At the r2SCAN+rVV10 level, PuAgYS4 (space group Imma, orthorhombic) shows an electron effective mass along the c axis of 16 m0, a m_e* along b of 18 m0 and an effective mass of electrons along the crystallographic a axis of 33 m0.
According to r²SCAN, BaMg2GeSi (space group I4mm) has an orbital-resolved DOS at E_F for Ba 5d (eV⁻¹ per Ba atom) of 0.25, an orbital-resolved DOS at E_F for Ge 4s (eV⁻¹ per Ge atom) of 0.019, an orbital-resolved DOS at E_F for Ge 4p (eV⁻¹ per Ge atom) of 0.19 and an orbital-resolved DOS at E_F for Si 3p (eV⁻¹ per Si atom) of 0.18.
At the r²SCAN level, AlGaPtSc (space group Cmc21, orthorhombic) shows a worst-axis resistivity scaling figure of merit ρ_0 × λ of 28.0 ×10⁻¹⁶ Ω m².
At the r2SCAN+rVV10 level, zinc hexafluoroarsenate (space group P-1, triclinic) shows a hole density-of-states effective mass of 14 m0, an effective density of states for holes at T = 300 K of 1.3e+21 per cm³ and an energy offset between the first and second valence bands of 0.01 eV.
According to r2SCAN+U, CuMnIrO6 (space group C2/c) has a 11 component of the elastic stiffness tensor in Voigt notation of 335 GPa, a 12 component of the elastic stiffness tensor in Voigt notation of 116 GPa, a 13 component of the elastic stiffness tensor in Voigt notation of 89.7 GPa, a 22 component of the elastic stiffness tensor in Voigt notation of 290 GPa, a 23 component of the elastic stiffness tensor in Voigt notation of 84.6 GPa and a 33 component of the elastic stiffness tensor in Voigt notation of 182 GPa.
According to r2SCAN+rVV10, C8H3Cl2CuNO4 (space group P21/c, monoclinic) has a 46 component of the elastic stiffness tensor in Voigt notation of 1.2 GPa.
According to r2SCAN+rVV10, K2CuU3S8 (space group R3m) has a minimum Cu–S interatomic distance of 2.29 Å, a minimum U–S interatomic distance of 2.63 Å and a minimum K–S interatomic distance of 3.02 Å.
According to r2SCAN+rVV10, C10H15NO2 (space group P-1, triclinic) has a calculated direct band gap of 2.72 eV.
According to r²SCAN, SnNb6Ta (space group Pm-3, cubic) has a density of states at the Fermi level of 0.83 per eV per atom.
At the r²SCAN level, AlLaF6 (space group R-3m, rhombohedral) shows an E above hull of 42 meV per atom, an E_coh of 5.75 eV/atom and a mass density of 5.04 g cm⁻³.
At the r²SCAN level, CaCo4Ge6 (space group I-42m) shows a principal EFG component V_zz at the Ca site of 3.61 ×10²¹ V/m², a quadrupole asymmetry parameter for calcium of 0.00, a Ca NQCC (absolute value) of 3.56 MHz, a frequency of the uppermost Ca NQR line of 0.763 MHz, a principal EFG component V_zz at the Co site of -3.72 ×10²¹ V/m² and a quadrupole asymmetry parameter for cobalt of 0.73.
According to r²SCAN, Y3AuAl2 (space group P4/mmm) has an unscreened plasma energy of the conduction electrons of 3.54 eV, a lowest of the three principal unscreened plasma energies of 3.47 eV, an energy of the lowest-lying plasmon of 12.88 eV, a −ε_1/ε_2 at 633 nm of 0.00, an α_s (opaque sample) of 42 % and a VLT (10 nm film) of 20 %.
According to r²SCAN, Sn2Zn2Ca (space group P4/nmm, tetragonal) has a cell volume per atom of 23.4 A^3/atom.
According to HSE, WTaO4 (space group Cmmm, orthorhombic) has a largest sphere-integrated W moment magnitude of 1.36 Bohr magnetons.
At the r²SCAN level, Pt6Sr2BAs (space group I4mm, tetragonal) (remark: metallic, and in good metals electrons carry most of the heat) shows a bulk-to-shear modulus ratio of 2.73, a longitudinal sound velocity of 3.89 km s⁻¹, a transverse acoustic velocity of 1.93 km s⁻¹, an average sound velocity of 2.17 km s⁻¹, a θ_Debye of 245 K and a glass limit of κ_lat of 0.62 W/mK.
At the r2SCAN+rVV10 level, Bi2Sn6Ba (space group C2/m, monoclinic) shows a Ba 5p electron count per atom (filled states) of 6.0, an occupied Ba 5p band center relative to the Fermi level of -14.08 eV, a Sn 5s electron count per atom (filled states) of 1.6, an occupied Sn 5s band center relative to the Fermi level of -7.10 eV, a Sn 5p electron count per atom (filled states) of 2.6 and an occupied Sn 5p band center relative to the Fermi level of -2.98 eV.